DFT results

crystal & space group & system & method & result & measured \\
\hline
YPtSn & Imm2 & - & r²SCAN & theoretical density 10.11 g/cm^3; energy relative to competing phases 85 meV per atom; cohesive energy (E_coh) 5.45 eV atom⁻¹; DOS at the Fermi level 0.57 per eV per atom & - \\
NbOF3 & P-421m, #113 & - & r2SCAN+rVV10 & theoretical density 4.16 g/cm^3; energy relative to competing phases 61 meV per atom; cohesive energy (E_coh) 5.68 eV atom⁻¹ & - \\
TaB & Cmcm, #63 & - & r²SCAN & theoretical density 14.18 g/cm^3; energy relative to competing phases -69 meV per atom; cohesive energy (E_coh) 7.96 eV atom⁻¹; DOS at the Fermi level 0.20 per eV per atom & density 14.19 g/cm³ (orthorhombic, theoretical density from lattice) \\
K3SeS2 & P31m, #157 & - & r2SCAN+rVV10 & theoretical density 2.32 g/cm^3; energy relative to competing phases 5 meV per atom; cohesive energy (E_coh) 3.05 eV atom⁻¹ & - \\
Ag4KF4 & Cmmm, #65 & - & PBE & theoretical density 6.06 g/cm^3; energy relative to competing phases 13 meV per atom; cohesive energy (E_coh) 3.00 eV atom⁻¹; DOS at the Fermi level 0.09 per eV per atom & - \\
GaInSe3 & R3m, #160 & - & r2SCAN+rVV10 & theoretical density 5.55 g/cm^3; energy relative to competing phases 20 meV per atom; cohesive energy (E_coh) 3.43 eV atom⁻¹ & - \\
monoclinic double perovskite FeMnLa2O6 & - & - & r²SCAN & theoretical density 6.65 g/cm^3; energy relative to competing phases 22 meV per atom; cohesive energy (E_coh) 6.16 eV atom⁻¹ & - \\
VCd2O4 & P42/ncm, #138 & - & r2SCAN+U & theoretical density 6.79 g/cm^3; energy relative to competing phases 87 meV per atom & - \\
cubic perovskite MnRbCl3 & - & - & r²SCAN & theoretical density 3.22 g/cm^3; energy relative to competing phases -10 meV per atom; cohesive energy (E_coh) 3.50 eV atom⁻¹ & MnRbCl3 (hexagonal, P63/mmc): density 3.11 g/cm³ (single crystal) \\
Pd2Cs3P4 & Amm2, #38 & - & r²SCAN & theoretical density 3.76 g/cm^3; energy relative to competing phases 101 meV per atom; cohesive energy (E_coh) 3.17 eV atom⁻¹; DOS at the Fermi level 0.62 per eV per atom & - \\
MnPd2Ga4 & P42/mmc & - & r²SCAN & theoretical density 8.47 g/cm^3; energy relative to competing phases 82 meV per atom; cohesive energy (E_coh) 3.63 eV atom⁻¹; DOS at the Fermi level 0.31 per eV per atom & - \\
Cu4Ni8FeLa & I4/mcm, #140 & - & r²SCAN & theoretical density 8.49 g/cm^3; energy relative to competing phases 77 meV per atom; cohesive energy (E_coh) 4.45 eV atom⁻¹; DOS at the Fermi level 0.71 per eV per atom & - \\
AuBiGd4O4 & Cmmm, #65 & - & r²SCAN & theoretical density 9.30 g/cm^3; cohesive energy (E_coh) 6.15 eV atom⁻¹ & - \\
CoMnS2 & R-3m & - & r²SCAN & theoretical density 4.63 g/cm^3; cohesive energy (E_coh) 4.15 eV atom⁻¹ & - \\
SrCuSb2 & P4/nmm & - & PBE & theoretical density 6.15 g/cm^3; energy relative to competing phases 30 meV per atom; cohesive energy (E_coh) 3.13 eV atom⁻¹; DOS at the Fermi level 0.50 per eV per atom & - \\
NiK2P2 & Cmcm, #63 & - & PBE & theoretical density 2.52 g/cm^3; energy relative to competing phases 205 meV per atom; cohesive energy (E_coh) 2.97 eV atom⁻¹; DOS at the Fermi level 0.48 per eV per atom & - \\
B2 OsTi & - & - & PBE & theoretical density 13.35 g/cm^3; energy relative to competing phases -359 meV per atom; cohesive energy (E_coh) 7.55 eV atom⁻¹; DOS at the Fermi level 0.19 per eV per atom & - \\
Zr3O9S & P-3, #147 & - & r2SCAN+rVV10 & theoretical density 4.25 g/cm^3; energy relative to competing phases 40 meV per atom; cohesive energy (E_coh) 6.63 eV atom⁻¹ & - \\
GdTe2 & Immm, #71 & - & r²SCAN & theoretical density 7.22 g/cm^3; energy relative to competing phases 26 meV per atom; cohesive energy (E_coh) 4.22 eV atom⁻¹; DOS at the Fermi level 0.32 per eV per atom & - \\
BiHf4Te3 & P-6m2 & - & r²SCAN & theoretical density 11.39 g/cm^3; energy relative to competing phases 157 meV per atom; cohesive energy (E_coh) 4.83 eV atom⁻¹; DOS at the Fermi level 0.40 per eV per atom & - \\
Li7Fe9O16 & P1 & - & r2SCAN+U & theoretical density 3.73 g/cm^3; energy relative to competing phases 25 meV per atom & - \\
V2NaF6 & P-31c, #163 & - & r2SCAN+U & theoretical density 3.68 g/cm^3; energy relative to competing phases 19 meV per atom & - \\
SnNiNa & P4/nmm, #129 & - & r²SCAN & theoretical density 5.04 g/cm^3; energy relative to competing phases 79 meV per atom; cohesive energy (E_coh) 3.14 eV atom⁻¹; DOS at the Fermi level 0.35 per eV per atom & - \\
Fe2O(AsO4) & C2/c & - & r2SCAN+U & theoretical density 4.59 g/cm^3 & - \\
Co2ZnSe4 & Fd-3m, #227 & - & r²SCAN & theoretical density 6.41 g/cm^3; energy relative to competing phases 24 meV per atom; cohesive energy (E_coh) 3.47 eV atom⁻¹ & - \\
antiperovskite InSc3C & - & - & PBEsol & theoretical density 4.76 g/cm^3; DOS at the Fermi level 0.09 per eV per atom & - \\
TiGe2O6 & P42/mnm, #136 & - & r²SCAN & theoretical density 5.50 g/cm^3; energy relative to competing phases 34 meV per atom; cohesive energy (E_coh) 5.56 eV atom⁻¹ & - \\
Hf2OsIr & Fm-3m & no spin & r²SCAN & theoretical density 17.82 g/cm^3; cohesive energy (E_coh) 7.81 eV atom⁻¹; DOS at the Fermi level 0.89 per eV per atom & - \\
CrOF & Cmcm, #63 & - & r2SCAN+rVV10 & theoretical density 4.05 g/cm^3; energy relative to competing phases 76 meV per atom; cohesive energy (E_coh) 5.19 eV atom⁻¹ & - \\
Rh3Mn2Ge & P-3m1, #164 & - & r2SCAN+rVV10 & theoretical density 9.96 g/cm^3; energy relative to competing phases -18 meV per atom; cohesive energy (E_coh) 5.32 eV atom⁻¹; DOS at the Fermi level 0.26 per eV per atom & - \\
YbEuCa3O5 & P4/nmm, #129 & - & r²SCAN & theoretical density 6.13 g/cm^3; energy relative to competing phases 15 meV per atom; cohesive energy (E_coh) 5.62 eV atom⁻¹; DOS at the Fermi level 0.31 per eV per atom & - \\
YbIr2 & Fd-3m & - & PBE & theoretical density 17.20 g/cm^3; energy relative to competing phases -179 meV per atom; cohesive energy (E_coh) 6.07 eV atom⁻¹; DOS at the Fermi level 2.18 per eV per atom & - \\